Computed values

crystal  symmetry  system  theory  remark  result
Sr3Hf2S7  I4/mmm  -  vdW-DF  -  calculated minimum direct band gap 1.028 eV
MgCd3Zn2S6  P3m1  -2% biaxial strain in the (11-20) plane  DFT-PBEsol  -  volume 22 Å³/atom
Sc3S2  R-3m  -  DFT-r2SCAN  -  volume 20 Å³/atom
Ag2C3S3  P-1, #2  -  PET-OMAD-S (machine-learned potential)  -  incompressibility 33 GPa
C8H6N2O2S4  P-1, #2  -  r2SCAN+D3(BJ)  -  hole effective mass (harmonic mean over directions) 0.830 mₑ
FeZrH  Pmma, #51  -  SOGGA  doubtful: it includes the strain energy of another functional's geometry  E_form -0.3 eV atom⁻¹
Ag2RaSiS4  I222, #23  -  DFT-PBEsol  -  conduction-band effective mass 0.25 mₑ
V5NbC3  P31m, #157  -  DFT-HSE06  -  E_form -0.6 eV atom⁻¹
Co3Zn4  R-3m  -  SevenNet-l3i5 (machine-learned potential)  doubtful: the cells may differ in a second way, such as a distortion that only some of them made, so their differences needn't come from the stated change  volume 13 Å³/atom
L12 Co3Ta  -  +3% axial strain along [111] at fixed cross-section  LAK  -  density of states N(E) averaged over approximately EF ± 0.2 eV 0.622 states/eV per atom; average electron speed at the Fermi level 2.956 10⁵ m/s
Mg3LiKO4  Cm, #8  -  MACE-MPA-0+D3(BJ) (machine-learned potential)  -  Voigt–Reuss–Hill shear modulus 41.55 GPa; E_VRH 104.6 GPa; polycrystalline Poisson's ratio ν (Hill average) 0.259; longitudinal sound velocity vl (polycrystalline) 6.805 km s⁻¹; aggregate shear-wave velocity VS 3.883 km s⁻¹; Debye temperature derived from elastic moduli 557.3 K
Sn2Si2CGe3  Cmm2  +4.5% shear strain between [001] and [010]  DFT-r2SCAN  -  density of states N(E) averaged over approximately EF ± 0.2 eV 0.127 states/eV per atom; strain energy 7.702 meV/atom; shear stress 2.567 GPa